gas-phase DEA channel NiO(OH) + e⁻ → NiO + OH⁻ by B2GP-PLYP-D3(BJ)//ωB97X-D3(BJ) (remark: not checked against measurements; spin-contaminated) → E_th (thermochemical, 0 K) 2.04 eV